Computed values

1. VWP2 in P-3m1: r²SCAN V 3d PDOS at E<sub>F</sub> (states/eV/V atom) 1.09, W 5d PDOS at E<sub>F</sub> (states/eV/W atom) 0.57, P 3p PDOS at E<sub>F</sub> (states/eV/P atom) 0.060
2. Nb<sub>2</sub>PtGa in P4/mmm: r²SCAN Nb 4d PDOS at E<sub>F</sub> (states/eV/Nb atom) 0.98, Pt 5d PDOS at E<sub>F</sub> (states/eV/Pt atom) 0.47, Ga 4s PDOS at E<sub>F</sub> (states/eV/Ga atom) 0.023, Ga 4p PDOS at E<sub>F</sub> (states/eV/Ga atom) 0.20
3. Eu<sub>3</sub>Au in Pnma: r²SCAN Eu 5d PDOS at E<sub>F</sub> (states/eV/Eu atom) 0.89, Eu 4f PDOS at E<sub>F</sub> (states/eV/Eu atom) 0.28, Au 5d PDOS at E<sub>F</sub> (states/eV/Au atom) 0.058
4. WRuIr<sub>2</sub> in Cmcm: r²SCAN W 5d PDOS at E<sub>F</sub> (states/eV/W atom) 0.24, Ru 4d PDOS at E<sub>F</sub> (states/eV/Ru atom) 0.51, Ir 5d PDOS at E<sub>F</sub> (states/eV/Ir atom) 0.32